Within r2SCAN+rVV10, a freestanding HfO2 membrane with (110) faces and 4 cation layers, derived from the tetragonal P42/nmc polymorph (indexed on a 3.6 × 3.6 × 5.2 Å cell, with 2 H2O taken up on each face per 26 Å² cell) (remark: this method missed its lab check) is found to have an E_surf (mean of both faces, relative to the crystal and free H2O at 0 K) of -0.25 J/m2.
2H-WS2 (P63/mmc) with Cl on 1.56% of the S sites (5.7×10²⁰ cm⁻³) (bulk layered crystal, periodic array of neutral dopants, at the undoped r2SCAN+rVV10 lattice, no spin-orbit coupling) was studied in TASK on r2SCAN+rVV10 geometries (remark: not checked against measurements; its carriers are neither clearly free nor bound), where its theoretical mean in-gap impurity-band position ⟨EIB⟩ − E_VBM (majority spin) equals 1.28 eV, its theoretical in-gap impurity band minimum above the VBM (majority spin) equals 1.13 eV, its theoretical energy from the top of the valence band to the top of the majority-spin impurity band within the bandgap equals 1.41 eV, its degree of filling of the spin-majority impurity band in the forbidden gap equals 67 %, its degree of localisation on Cl of the majority-spin impurity band in the gap equals 7 % and its weight on the first coordination shell of Cl of the majority-spin impurity band (IB) within the bandgap equals 53 %.
the reaction CH3OH* + F* → CH3O* + HF* on Ir(111) was studied in harmonic transition-state theory on rev-vdW-DF2 (remark: this method missed its lab check on barriers; a lower minimum lies just before the saddle), where its log10 of the site-normalized forward rate constant in s⁻¹ at unit coverages, 200 °C equals 12.3, its log10 of the site-normalized forward rate constant in s⁻¹ at unit coverages, 300 °C equals 12.6 and its log10 of the site-normalized forward rate constant in s⁻¹ at unit coverages, 400 °C equals 12.8.
Within transition-state theory on HSE06-D3(BJ)//r2SCAN+rVV10, H2 adsorbed on AlN(0001) terminated by 75% Al-NH2 and 25% Al-NH3, following the surface step N-H(s) + MoCl5 → N-MoCl4(s) + HCl (1.00 nm² cell, gas at 10 Pa) (remark: not checked against measurements; the polar slab has an unscreened field; the precursor's own reaction is doubtful) is found to have a log10 of the equilibrium fractional coverage by the intact molecule at 250 °C, ignoring reactions of -7.6.
one Mg atom on a free-standing octahedral (1T) ZrS2 monolayer missing one S atom from its upper face (where it lands from below) was studied in r2SCAN+rVV10 (remark: this method missed its lab check), where its z (mid-plane of the sheet = 0) equals -2.47 Å.
the gas-phase dissociation Ni(EtCp)(OH) → Ni(EtCp) + OH was studied in PBE0-D3(BJ)//ωB97X-D3(BJ) (remark: not checked against measurements), where its bond dissociation energy at 0 K equals 4.10 eV.
An In atom (bonded to 5 O; 2.94 Å from the defect) at interstitial H (charge +1; as a hydroxyl; nearest metals In at 2.5 Å, In at 2.7 Å, Zn at 2.8 Å, In at 2.9 Å and In at 3.0 Å) in amorphous In-Ga-Zn oxide (In:Ga:Zn = 5:1:3) was studied in HSE06 on r2SCAN geometries (remark: such values missed their lab check, which had only other elements; a learned potential made the glass), where its ¹¹⁵In quadrupolar coupling constant C_Q equals -171 MHz.
Reacted NF3 (split into CH3F2N (with CH3 from the slab, with no bond to the surface) and F (on Si)) on CH3-functionalized α-cristobalite SiO2(101) with 4.9 Si–CH3 sites/nm² (coverage 0.61 per nm²) was studied in r2SCAN on r2SCAN+rVV10 geometries (remark: other products may be lower), where its adsorbate-induced VL shift vs. the surface before adsorption equals 0.23 eV.
The band of the bend of SiH bonded to three Si (2 modes per cell) at the reacting site before the step Si-H* + HfCl4 → Si-HfCl3* + HCl on H–Si(111) (one Si–H bond per surface Si) (1.2 nm² cell) was studied in rev-vdW-DF2, where its intensity-weighted band center in the harmonic approximation equals 603 cm-1.
Within transition-state theory on r2SCAN-D4//PBE0-D3(BJ), the gas-phase reaction Sb(NEt2)3 → SbH(NEt2)2 + EtN=CHMe (remark: not checked against measurements) is found to have a log10 of the high-pressure-limit unimolecular rate constant k∞ in s⁻¹ at 200 °C of -11.9, a log10 of the high-pressure-limit unimolecular rate constant k∞ in s⁻¹ at 300 °C of -7.4 and a log10 of the high-pressure-limit unimolecular rate constant k∞ in s⁻¹ at 400 °C of -4.3.
gaseous NbOCl2⁻ (triplet, anion of: dichlorooxoniobium) was studied in PBE0-D3(BJ)//ωB97X-D3(BJ) (remark: the singlet is spin-contaminated, so the true gap may differ much; a ground state's spin is unsure), where its singlet–triplet splitting ΔEST (singlet minus triplet, no ZPE) equals 0.19 eV.
a 6-atom Co cluster on bare NiAl(110) (lowest form found, unreacted with the surface) was studied in r2SCAN+rVV10 (remark: this method missed its lab check; the reference is hcp Co, though this method puts fcc lower), where its excess energy per atom relative to the bulk metal equals 0.95 eV.